DFT results

formula; method; remark; result
amorphous Si95La5 oxide; r2SCAN+rVV10; "a learned potential made the glass; the cells have voids"; "harmonic heat capacity (500 K) 0.895 J/(g K); harmonic heat capacity (600 K) 0.955 J/(g K)"
amorphous Ti₀.₇₇Hf₀.₂₃O₂; r2SCAN+rVV10; "a learned potential made the glass; this method failed its lab check; its conductivities tend to be low"; "Allen-Feldman thermal conductivity at 300 K 1.06 W/(m K); thermal diffusivity at 300 K 0.397 mm²/s"